r²SCAN run on AgPd2Rh3Se8 in R3m finished: DOS at the Fermi level = 0.61 per eV per atom
r²SCAN+rVV10 run on C28H36N2 in P-1 finished: CBM effective mass = 6.60 m_e